| crystal | symmetry | system | theory | density of states within about 0.4 eV of the Fermi level [states/eV per atom] | spin polarisation near the Fermi level [%] | largest spin moment on one atom [μB] |
|---|---|---|---|---|---|---|
| Fe3Co3PdNi5 | Pmm2 | at 16 GPa | r²SCAN | 0.565 | -54.62 | 3.027 |